transition-state theory on r2SCAN+rVV10 run on clean (0001) surface of cobalt, bis(ethylcyclopentadienyl)ruthenium adsorbed on a full inhibitor layer of aniline (bound by aniline → C6H6N* + ½ H2; 2.0 per nm²), less one molecule per cell,, lateral cell area 1.47 nm², under 10 Pa of gas (remark: not checked against measurements; with estimated vibrations) finished: log10 of the equilibrium fractional coverage of the molecular (non-dissociated) precursor state at 250 °C, ignoring its reactions = -3.2
transition-state theory on r2SCAN+rVV10 run on p(2×2) asymmetric-dimer structure of clean Ge(100), methylsilane adsorbed, lateral cell area 1.28 nm², under 10 Pa of gas finished: log10 of the equilibrium fractional coverage of the molecular (non-dissociated) precursor state at 250 °C, ignoring its reactions = -6.7
transition-state theory on ωB97M-V//r2SCAN+rVV10 run on amorphous Al2O3 with 7.2 OH per nm², carrying the product of O-H* + WCl5 → O-WCl4* + HCl, H2 adsorbed, 1.11 nm² cell, gas at 10 Pa (remark: not checked against measurements; one patch of a glass that a learned potential made; the precursor's own reaction is doubtful; the slab has a lower form) finished: log10 of the equilibrium fractional coverage of the molecular (non-dissociated) precursor state at 250 °C, ignoring its reactions = -9.2
transition-state theory on optB88-vdW//r2SCAN+rVV10 run on clean (0001) surface of ruthenium, tetrakis(dimethylamido)hafnium adsorbed on a full inhibitor layer of pyridine (bound by pyridine → pyridine*; 2.5 per nm²), less one molecule per cell,, lateral cell area 1.57 nm², under 10 Pa of gas (remark: not checked against measurements; with estimated vibrations) finished: log10 of the equilibrium fractional coverage of the molecular (non-dissociated) precursor state at 250 °C, ignoring its reactions = -3.9